Computed values

| formula | symmetry | case | method | remark | result |
|---|---|---|---|---|---|
| MeCHO adsorbed on bare RuO2(110) | - | adsorbed without dissociation, 0.85/nm² | rev-vdW-DF2 | - | shortest bond from adsorbate O to surface Ru 1.96 Å |
| initially clean Cu(111) with 1.5 F atoms added per nm² | - | recoil ejection of Cu from the surface, kick along the outward normal to the Cu atom, which has 9 Cu-Cu and 1 Cu-F bonds to the surface and lies 1.40 Å below the highest atom, 0.66 nm² cell at 0 K | r²SCAN molecular dynamics | this method missed its lab check on differences between elements' cohesive energies; may be off, as the trajectory didn't conserve energy well; it probably has to squeeze past another atom; from the kinematics of one elastic head-on hit from behind, so not a sputtering threshold | minimum He ion energy to give the threshold recoil 25.5 eV; minimum Ne ion energy to give the threshold recoil 7.77 eV; minimum Ar ion energy to give the threshold recoil 6.00 eV; minimum Kr ion energy to give the threshold recoil 5.80 eV; minimum Xe ion energy to give the threshold recoil 6.47 eV; minimum electron energy to give the threshold recoil 144 keV |
| amorphous Al2O3 with 7.2 OH per nm² | - | N atom (bonded to 2 C, and to Al of the surface) of intact adsorbed pyridine, coverage 0.90 per nm² | HSE06 ΔSCF on r²SCAN+rVV10 geometries | one small patch, and a learned potential made the glass; the surface is metastable, as it has a lower form | core-level N 1s binding energy (from the vacuum level of the adsorbate-free surface, calibrated to one measured line) 405.61 eV |
| amorphous multicomponent oxide with In, Ga and Zn cations in a mole ratio of 2:1:1 | - | In atom (bonded to 5 O; 3.15 Å from the defect) at interstitial H (charge -1; as H on metal; nearest metals Ga at 1.5 Å, In at 2.3 Å, In at 2.9 Å, In at 3.1 Å and In at 3.3 Å) | HSE06 on r²SCAN geometries | such values missed their lab check, which had only other elements; a learned potential made the glass; usually not the lowest form at this charge; includes a lasting rearrangement of the glass | quadrupole coupling C_Q of ¹¹⁵In -381 MHz |
| interfacial Au in the Cu(111)/bcc-Ta(110) coincidence-lattice supercell | - | solute coverage 1 atom per 0.78 nm², 14:10 coincidence cell, 10.2° rotation, Ta strained 3.1% and -2.7% | DFT-PBEsol | the same calculation in r2SCAN missed its lab check; an idealized interface, with no sites tried inside the Ta; the conductor would break within itself first | Rice-Wang change in the work of separation per solute atom (negative if embrittling) (solute on the Cu fracture surface) -0.17 eV |
| wurtzite-type GaN with calcium substituted on 12.5% and hafnium on 12.5% of the cation sites | - | zero stress, one Ga36Ca6Hf6N48 special quasirandom structure (SQS), single-domain | DFT-r2SCAN | the same calculation in r2SCAN+rVV10 missed its lab check | piezoelectric constant d33 7.9 pm/V; piezoelectric constant d31 -3.3 pm/V; piezoelectric constant d15 -3.3 pm/V; piezoelectric constant d33,f of a clamped film (along c) 5.11 pm/V |
| F_O defect in a-In-Zn-O (In/Zn = 1/3) | - | E_F = E_C, referenced to ½F2 and ½O2, O site with neighbors In (2.08 Å), In (2.11 Å), Zn (2.15 Å) and In (2.35 Å) in the pristine host | DFT-r2SCAN | a learned potential made the glass; not checked against measurements; one site in one model | formation energy (charge +1) -1.67 eV |
| reaction of the HF2⁻ anion with Si(OH)3–OSi(OH)3 (model compound for SiO2) that cleaves the Si–O linkage in water | - | associative pathway, 2 additional explicit waters, etchant concentration 1 mol/L | PBE0-D3(BJ)/SMD//B3LYP-D4 | this method missed its lab check | Gibbs energy barrier at 25 °C (largest rise from the reactants or any minimum reached first) 50.5 kJ/mol; log10 of the Eyring rate per bond in s⁻¹ (25 °C, 1 mol/L of etchant) 3.9 |
| polar orthorhombic (Pca21) ZrO2 with Al on 6.25% of the cation sites and Ta on 6.25% of the cation sites | - | (001) film, -2% biaxial strain, Zr28Al2Ta2O64 SQS cell, single domain, axis 1 = long axis, axis 3 ∥ P (fluorite reference) | DFT (LDA) | not checked against measurements | elastic constant C11 441 GPa; elastic constant C22 393 GPa; elastic constant C33 412 GPa; elastic constant C23 153 GPa; elastic constant C13 142 GPa; elastic constant C12 199 GPa |
| zinc-blende BP | F-43m | Cl on P's site, charge +2, no free-carrier scattering | r²SCAN + T-matrix and Boltzmann transport | this method missed its lab check on dopants that give free carriers | threshold defect concentration (lowering the lattice thermal conductivity at 300 K by 10%) 1.8e+18 cm⁻³; threshold defect concentration (lowering the lattice thermal conductivity at 300 K by 50%) 4.2e+19 cm⁻³ |
| the gas-phase dissociation GaH(OtBu) → GaH + OtBu | - | - | ωB97M-V//ωB97X-D3(BJ) | not checked against measurements | bond dissociation energy at 0 K 2.33 eV |
| methylated amorphous SiO2 (a model of SiOCH), with 2.8 Si-CH3 and 1.4 OH per nm², carrying the product of O-H* + Ru(EtCp)2 → O-Ru(EtCp)* + EtCpH | - | reaction Ru(EtCp)* + H2 → RuH* + EtCpH, 1.45 nm² surface unit cell, gas-phase pressure of 10 Pa | transition-state theory on HSE06-D3(BJ)//r²SCAN+rVV10 | not checked against measurements; one patch of a glass that a learned potential made; the precursor's own reaction is doubtful; the slab may have a lower form | Arrhenius activation energy of desorption of the gaseous product (250 °C) 1.71 eV; log10 of the rate constant of desorption of the gaseous product in s⁻¹ (250 °C) 2.6 |
| zinc-blende GaP | F-43m | As_{Ga}, net charge +2 per defect, number density 1 x 10^20/cm^3, scattering by free charge carriers excluded | r²SCAN + T-matrix and Boltzmann transport | this method missed its lab check on dopants that give free carriers; the defect's scattering is probably a little low | mean phonon-defect scattering rate from the force-constant change alone (0.5 THz) 0.0017 ns⁻¹; mean phonon-defect scattering rate from the force-constant change alone (1 THz) 0.029 ns⁻¹; mean phonon-defect scattering rate from the force-constant change alone (1.5 THz) 0.16 ns⁻¹; mean phonon-defect scattering rate from the force-constant change alone (2 THz) 0.86 ns⁻¹; mean phonon-defect scattering rate from the force-constant change alone (3 THz) 28 ns⁻¹ |
| W | Im-3m | in shear on (123) along [-1-11], other stresses relaxed | DFT-r2SCAN | - | lowest phonon frequency (over a small supercell's wavevectors without the translations, negative if imaginary, at 17.5% shear strain) 2.52 THz |
| an extra F atom in amorphous TiSi | - | in one cell, at the highest saddle of the easiest endless path, with nearby atoms Ti 1.97, Si 2.22, Ti 2.33 Å away, without zero-point energy | DFT-r2SCAN | not checked against measurements; a saddle's energy may be too low, if the glass itself settled; for H in metallic glasses such barriers are mostly above the measured ones; a learned potential made the glass | activation energy of permeation (per atom, from F2 gas) -1.59 eV; activation energy of diffusion 1.80 eV |
| cubic AsB | F-43m | Be_{B}, in the q = -1 charge state | DFT-PBEsol | - | on-site force constant of Be (in any direction) 13.8 eV/Å² |